Task: estimate the BEEF-vdW on rev-vdW-DF2 geometries result for an ordered monolayer of the aminosilane C15H35NSi (O-H* + R-SiMe2(NMe2) → O-SiMe2R* + HNMe2, R = undecyl) on 4H-SiC(0001) with one OH on every top-layer Si atom (coverage 3.05 molecules nm⁻², 1 per surface cell) (remark: this kind of calculation missed its lab check; on the hexagonally stacked one of this polytype's two terraces; such changes were mostly too negative; the uncoated slab has two close forms, which differ in work function; the reference surface relaxed to a lower form).
Answer: work function change upon coating (vacuum level shift, no band bending) -0.55 eV